Crystal  Space group  Method  Remark  Result
BaSe2S  P-421m  r2SCAN+rVV10  -  formation energy -1.24 eV per atom
rhombohedral Ca$_4$PdO$_6$  R-3c, #167  r2SCAN's bands fitted to HSE06's (with spin-orbit coupling)  -  band gap of the bands used, in HSE06 with spin-orbit coupling 3.59 eV
Co2Ni4Cu  R-3m  DFT (PBEsol)  the magnetic order is undecided  net magnetic moment 0.81 μB per atom
tetragonal Ca$_3$Ga$_2$Sn$_2$SiO$_{12}$  I4$_1$/acd, #142  HSE06 hybrid DFT  -  net magnetic moment 0.00 μB per atom